Simulation summary

## As1 Bi1 Y2 (space group P4/nmm)
DFT-LDA results
remark: doubtful: it includes the strain energy of another functional's geometry
E<sub>form</sub>: -0.80 eV per atom

## Al1 As2 B1 (space group Pmn2<sub>1</sub>)
r2SCAN+D3(BJ)+SOC results
E<sub>form</sub>: -0.15 eV per atom

## S2 Sb2 Se1 (space group R3m)
HSE06+D3(BJ) results
E<sub>form</sub>: -0.30 eV per atom

## Hf3 N1 Ta1 (space group Pm-3m)
HSE results
E<sub>form</sub>: -0.72 eV per atom

## In2 La1 O6 Sc1 (space group R-3)
optPBE-vdW results
E<sub>form</sub>: -2.67 eV per atom

## N1 W3 (space group P6<sub>3</sub>22)
rev-vdW-DF2 results
E<sub>form</sub>: -0.12 eV per atom

## N2 V1 W1 Zr1 (space group Cc)
HSE results
remark: doubtful: it includes the strain energy of another functional's geometry
E<sub>form</sub>: -0.89 eV per atom

## Cu1 Ga1 Hg2 S2 Te2 (space group C2)
GGA-PBEsol results
E<sub>form</sub>: -0.27 eV per atom

## Cd1 Hg1 S2 (space group P3m1)
HSE results
E<sub>form</sub>: -0.52 eV per atom

## Ca1 O3 S1 Sr3 (space group Amm2)
GGA-PBEsol results
E<sub>form</sub>: -2.57 eV per atom

## Pb2 Se3 Te1 Zn2 (space group C2)
GGA-PBEsol results
E<sub>form</sub>: -0.38 eV per atom

## Ta2TiSnS8 (space group P-1)
r2SCAN+D3(BJ) results
E<sub>form</sub>: -1.13 eV per atom

## C1 Hf3 N2 Zr1 (space group I4mm)
SG4 results
E<sub>form</sub>: -1.39 eV per atom

## Cd3 Mg1 Te4 (space group Amm2)
PET-OMat-S (machine-learned potential) results
E<sub>form</sub>: -0.57 eV per atom

## Cd1 O6 Sn1 Te1 (space group P312)
r2SCAN+rVV10 results
E<sub>form</sub>: -1.48 eV per atom

## Ca2 Pd1 Sn1 (space group P4/mmm)
BLYP results
remark: doubtful: it includes the strain energy of another functional's geometry
E<sub>form</sub>: -0.74 eV per atom

## Nb1 W1 (space group Fd-3m)
PET-OMat-S (machine-learned potential) results
E<sub>form</sub>: -0.04 eV per atom

## Cr3 Rh1 (space group Pm-3m)
rSCAN results
remark: doubtful: a missing or small moment may come from starting with too little spin, or none
E<sub>form</sub>: 0.39 eV per atom

## Hg4 Se3 Te1 (space group Pmm2)
PET-OMat-S (machine-learned potential) results
E<sub>form</sub>: -0.18 eV per atom

## Eu2PdPtGe6 (space group Amm2)
r²SCAN results
E<sub>form</sub>: -0.65 eV per atom

## GaGeBi (space group R-3m)
MACE-MPA-0 (machine-learned potential) results
E<sub>form</sub>: 0.10 eV per atom

## Ni2 Si1 Sr1 (space group R-3m)
r²SCAN results
E<sub>form</sub>: -0.50 eV per atom

## Ca1 Ga1 Ti1 (space group P4/nmm)
GGA-PBEsol results
E<sub>form</sub>: -0.27 eV per atom

## Ag2FeSiS4 (space group Fmm2)
TM results
remark: doubtful: it includes the strain energy of another functional's geometry
E<sub>form</sub>: -0.31 eV per atom

## Mg3 O4 Zn1 (space group Cmmm)
r²SCAN results
E<sub>form</sub>: -2.67 eV per atom

## Al9 Nb1 Ti2 (space group Fmmm)
r²SCAN results
E<sub>form</sub>: -0.45 eV per atom

## Cu3 S2 Se1 Ta1 Te1 (space group Cm)
TM results
E<sub>form</sub>: -0.46 eV per atom

## Hg1 Pb3 Se1 Te3 (space group Amm2)
DFT-LDA results
remark: doubtful: it includes the strain energy of another functional's geometry
E<sub>form</sub>: -0.26 eV per atom

## Al2 Ga1 N2 P1 (space group I-4m2)
MS1 results
E<sub>form</sub>: -0.67 eV per atom

## As1 Cd1 Pd5 (space group P4/mmm)
PET-MAD-S 1.6 (machine-learned potential) results
E<sub>form</sub>: -0.42 eV per atom

## Y2HfGa5 (space group I4mm)
DFT-LDA results
E<sub>form</sub>: -0.59 eV per atom

## antiperovskite Co3MgC (space group Pm-3m)
r²SCAN results
remark: doubtful: the cell isn't fully relaxed
E<sub>form</sub>: 0.04 eV per atom